Simulation summary

[DFT-LDA] ordered Hf0.5Zr0.5 (P-3m1) (remark: doubtful: it includes the strain energy of another functional's geometry): alloy formation energy referenced to the P6/mmm phases of zirconium and hafnium = -1.295 meV per atom